Calculated properties

compound; space group; expt.; functional; remark; ΔH_f [eV per atom]
orthorhombic ScB7N8; Imm2; -; vdW-DF2; doubtful: it includes the strain energy of another functional's geometry; -0.97
rhombohedral ordered YSc0.5Al0.5N2; R3m; -; DFT-PBEsol; -; -1.66
cubic ordered AlSb0.75As0.25; P-43m; -; DFT-PBE; -; -0.23
trigonal Al2GaAs2P; P3m1; -; DFT (r2SCAN); -; -0.61
tetragonal ordered LiCl0.5I0.5; P4mm; -; PBE+D3(BJ); -; -1.66
In8N5P3; P3m1; -; rSCAN; doubtful: it includes the strain energy of another functional's geometry; -0.06
monoclinic HfGe2Si3N8; C2; -; SevenNet-0 (machine-learned potential); -; -0.73
Ge4SSe3; Pmmm; -; DFT-PBEsol; doubtful: it includes the strain energy of another functional's geometry; -0.25
cubic Sc2RhLi; Fm-3m; -; DFT (r2SCAN); -; -0.57
orthorhombic NbV3C3Si; Immm; -; DFT-PBE; -; -0.02
cubic SrHfO3; Pm-3m; SrHfO3 (monoclinic): formation enthalpy = -1827 kJ/mol, or -3.787 eV/atom; DFT (LDA); doubtful: it includes the strain energy of another functional's geometry; -3.77
monoclinic HfSiC2; Pm; -; DFT-PBEsol; doubtful: it includes the strain energy of another functional's geometry; -0.16
hexagonal CrNb2N3; P-6m2; -; DFT-PBEsol; -; -0.99
hexagonal MgGeN2; P-6m2; -; PET-OMat-S (machine-learned potential); -; -0.18
monoclinic ordered AgTa0.5Nb0.5O3; C2; -; DFT (r2SCAN); -; -2.14
tetragonal NbTa2C3; I4/mmm; -; PET-OMAD-S (machine-learned potential); -; -0.67
orthorhombic TiBaS3; Amm2; -; DFT-PBE; -; -1.63
orthorhombic NbHf2VO8; Cmm2; -; DFT (LDA); -; -3.42
Al3AsSb2; Imm2; -; DFT (r2SCAN); -; -0.36
Mg2ZnO3; P63/mmc; -; DFT-PBEsol; -; -2.27
Sn3HfZr2O9; Cmmm; -; DFT-PBEsol; -; -2.41
cubic ordered Hf0.75Zr0.25N; Pm-3m; -; DFT-PBEsol; -; -1.91
trigonal Zn3CTe; P3m1; -; DFT-PBEsol; -; 0.46
Sn4SiGe3N8; P1; -; DFT-PBE; -; -0.02
monoclinic ordered In0.375Al0.625N; Cm; -; DFT (r2SCAN); doubtful: it includes the strain energy of another functional's geometry; -0.96
trigonal ZnCd2S2Se; P3m1; -; PBE+D3(BJ); -; -0.68
hexagonal GaAuSeTe; P-6m2; -; PBE+D3(BJ); -; -0.04
cubic InGd3C; Pm-3m; -; DFT-PBE; -; -0.49
cubic NiAs2; Fm-3m; -; MACE-MPA-0 (machine-learned potential); -; -0.07
Pb2SSe; R-3m; -; DFT-PBEsol; -; -0.54
HfCrCN; P3m1; -; DFT-PBEsol; -; -0.53
trigonal AlGaNP; P3m1; -; PET-OMAD-S (machine-learned potential); -; -0.47